At the r2SCAN + Boltzmann transport with a constant mean free path level, Zr<sub>5</sub>GeSb<sub>3</sub> (P6<sub>3</sub>/mcm) (crystal structure from r2SCAN) (remark: this method missed its lab check) shows an ordinary low-field Hall coefficient R<sub>H</sub> for B ∥ a at 295 K (negative for electrons) of -17.4 ×10⁻¹⁰ m³/C, a weak-field ordinary Hall constant at 295 K for a c-axis field (positive if hole-like) of -0.900 ×10⁻¹⁰ m³/C and an orientationally averaged weak-field ordinary Hall coefficient at 295 K of -11.9 ×10⁻¹⁰ m³/C.
According to r2SCAN + Boltzmann transport with a constant relaxation time, LuPtP (P-6m2) (r2SCAN structure) (remark: this method missed its lab check on Hall coefficients for a constant mean free path; the lattice has imaginary phonons at 295 K in one or more functionals; a component's sign depends on the scattering that is assumed) has an ordinary low-field Hall coefficient R<sub>H</sub> for B ∥ a at 295 K (negative for electrons) of 0.265 ×10⁻¹⁰ m³/C, a weak-field ordinary Hall constant at 295 K for a c-axis field (positive if hole-like) of 12.8 ×10⁻¹⁰ m³/C and an orientationally averaged weak-field ordinary Hall coefficient at 295 K of 4.45 ×10⁻¹⁰ m³/C.
At the PBEsol + Boltzmann transport with a constant mean free path level, NiPdP (P-62m) (r2SCAN structure) (remark: the same calculation in r2SCAN missed its lab check; a component's sign depends on the scattering that is assumed) shows an ordinary low-field Hall coefficient R<sub>H</sub> for B ∥ a at 295 K (negative for electrons) of 1.41 ×10⁻¹⁰ m³/C, a weak-field ordinary Hall constant at 295 K for a c-axis field (positive if hole-like) of 1.22 ×10⁻¹⁰ m³/C and an orientationally averaged weak-field ordinary Hall coefficient at 295 K of 1.35 ×10⁻¹⁰ m³/C.
At the r2SCAN+SOC + Boltzmann transport with a constant mean free path level, AuTlSb (Pna2<sub>1</sub>) (DFT-r2SCAN optimised structure, c<sub>0</sub> < a<sub>0</sub> < b<sub>0</sub>) (remark: the same calculation in r2SCAN missed its lab check; without dispersion, so weakly bound layers or chains may lie too far apart; so anisotropic that a polycrystal's value can lie far from the mean) shows an ordinary low-field Hall coefficient R<sub>H</sub> for B ∥ a at 295 K (negative for electrons) of 28.4 ×10⁻¹⁰ m³/C, an ordinary R<sub>H</sub> at 295 K (H ∥ b, low-field limit, negative if electron-like) of 12.2 ×10⁻¹⁰ m³/C, a weak-field ordinary Hall constant at 295 K for a c-axis field (positive if hole-like) of 19.8 ×10⁻¹⁰ m³/C and an orientationally averaged weak-field ordinary Hall coefficient at 295 K of 20.2 ×10⁻¹⁰ m³/C.